r²SCAN run on monoclinic Ti4Co2Al5 in P2/m (remark: metallic, and in good metals electrons carry most of the heat) finished: bulk over shear modulus = 1.49, longitudinal sound speed = 7.34 km/s, transverse sound speed = 4.37 km/s, mean sound speed = 4.84 km/s, Debye temperature = 580 K, minimum lattice thermal conductivity = 1.5 W/(m K)
r2SCAN with spin–orbit coupling run on InPaI6 in C2/m finished: r2SCAN gap with the coupling = 0.79 eV
r2SCAN+U run on Ba2MoF7 in P1 finished: mean Bader basin volume (Ba) = 23.6 Å³, mean Bader basin volume (Mo) = 12.6 Å³, mean Bader basin volume (F) = 14.6 Å³
r²SCAN run on FeCoGeSi in P21 finished: electrons per atom (filled shells, Ge 4p) = 2.9, band centre from the Fermi level (filled shells, Ge 4p) = -5.22 eV, electrons per atom (filled shells, Si 3p) = 2.8, band centre from the Fermi level (filled shells, Si 3p) = -5.13 eV
r²SCAN run on Sc5Ir2 in C2/c finished: interband ε2 (0.5 eV) = 85, interband ε2 (0.75 eV) = 45, interband ε2 (1 eV) = 26, interband ε2 (1.25 eV) = 20, interband ε2 (1.5 eV) = 21, interband ε2 (2 eV) = 18
r²SCAN run on orthorhombic NiCu3 in Cmmm finished: log moment slope with log volume = 3.62, hydrostatic bulk modulus = 173 GPa
r2SCAN+rVV10 run on tetragonal La5GaTe4 in I4/m finished: electrons per atom (filled shells, La 5d) = 2.1, band centre from the Fermi level (filled shells, La 5d) = -2.66 eV, electrons per atom (filled shells, La 4f) = 0.2, band centre from the Fermi level (filled shells, La 4f) = -2.06 eV, electrons per atom (filled shells, Ga 4s) = 1.2, band centre from the Fermi level (filled shells, Ga 4s) = -5.56 eV
r²SCAN run on tetragonal TiFe2Zn in P4/mmm finished: magnetisation = 0.63 T, spin polarisation at Fermi level = -23 %
r²SCAN run on tetragonal V4WMo4 in I4/mmm finished: colour CIELAB (L*) = 82, colour CIELAB (a*) = -1, colour CIELAB (b*) = 1, colour CIELAB (C*) = 2
r²SCAN run on tetragonal LiCuBr2 in I-42d finished: r2SCAN gap without the coupling = 2.18 eV
r2SCAN+U shifted to the HSE06 gap run on trigonal BaMnMoO6 in P312 finished: onset of direct absorption at 1 per μm = 3.46 eV, calculated onset above band gap = 0.07 eV, onset of direct absorption at 10 per μm = 3.93 eV, direct absorption at 589 nm = 0.00 per μm, efficiency of an ideal solar cell 0.5 μm thick by direct absorption = 1.4 %
r2SCAN+rVV10 run on monoclinic C6H6BFO2 in P2_1/c finished: energy of formation = -0.60 eV/atom